DFT results

According to the Boltzmann equation for a metal (r2SCAN, scaled by Ziman's formula, with PBEsol's spin-orbit correction), Lu$_{2}$CoGe$_{6}$ (space group Amm2) has a ρ$_{ph}$(77 K) from Ziman's formula (r2SCAN, with any SOC correction) of 8.79 μΩ·cm. According to the Boltzmann equation for a metal (r2SCAN, scaled by Ziman's formula, with PBEsol's spin-orbit correction), Hf2NbAl (space group P4/mmm) (spin-orbit: if heavy) has a ρ$_{ph}$(77 K) from Ziman's formula (r2SCAN, with any SOC correction) of 8.89 μΩ·cm. According to the Boltzmann equation for a metal (r2SCAN, scaled by Ziman's formula, with PBEsol's spin-orbit correction), face-centered cubic iridium (spin-orbit: if heavy) has a ρ$_{ph}$(77 K) from Ziman's formula (r2SCAN, with any SOC correction) of 0.80 μΩ·cm. At the the Boltzmann equation for a metal (r2SCAN, scaled by Ziman's formula, with PBEsol's spin-orbit correction) level, CuSb (space group P63/mmc) shows a ρ$_{ph}$(77 K) from Ziman's formula (r2SCAN, with any SOC correction) of 3.00 μΩ·cm. According to the Boltzmann equation for a metal (r2SCAN, scaled by Ziman's formula, with PBEsol's spin-orbit correction), Hf$_{4}$ZrC$_{4}$ (space group I4/m) has a ρ$_{ph}$(77 K) from Ziman's formula (r2SCAN, with any SOC correction) of 2.19 μΩ·cm. At the the Boltzmann equation for a metal (r2SCAN, scaled by Ziman's formula, with PBEsol's spin-orbit correction) level, Ta$_{3}$GeC (space group Cmcm) shows a ρ$_{ph}$(77 K) from Ziman's formula (r2SCAN, with any SOC correction) of 7.84 μΩ·cm. According to the Boltzmann equation for a metal (r2SCAN, scaled by Ziman's formula, with PBEsol's spin-orbit correction), ScHfRuRh (space group F$\bar{4}$3m) (spin-orbit: if heavy) has a ρ$_{ph}$(77 K) from Ziman's formula (r2SCAN, with any SOC correction) of 1.24 μΩ·cm. According to the Boltzmann equation for a metal (r2SCAN, scaled by Ziman's formula, with PBEsol's spin-orbit correction), PtSn$_{4}$ (space group Ccce) has a ρ$_{ph}$(77 K) from Ziman's formula (r2SCAN, with any SOC correction) of 7.25 μΩ·cm. At the the Boltzmann equation for a metal (r2SCAN, scaled by Ziman's formula, with PBEsol's spin-orbit correction) level, NbW$_{7}$ (space group P4/mmm) shows a ρ$_{ph}$(77 K) from Ziman's formula (r2SCAN, with any SOC correction) of 0.81 μΩ·cm. At the the Boltzmann equation for a metal (r2SCAN, scaled by Ziman's formula, with PBEsol's spin-orbit correction) level, SrLa4Te5 (space group I4/m) (spin-orbit: if heavy) shows a ρ$_{ph}$(77 K) from Ziman's formula (r2SCAN, with any SOC correction) of 7.59 μΩ·cm. At the the Boltzmann equation for a metal (r2SCAN, scaled by Ziman's formula, with PBEsol's spin-orbit correction) level, W$_{2}$Tc$_{3}$Al (space group P4/mmm) shows a ρ$_{ph}$(77 K) from Ziman's formula (r2SCAN, with any SOC correction) of 2.60 μΩ·cm. According to the Boltzmann equation for a metal (r2SCAN, scaled by Ziman's formula, with PBEsol's spin-orbit correction), Zr$_{5}$GaSn$_{3}$ (space group P6$_{3}$/mcm) has a ρ$_{ph}$(77 K) from Ziman's formula (r2SCAN, with any SOC correction) of 11.50 μΩ·cm.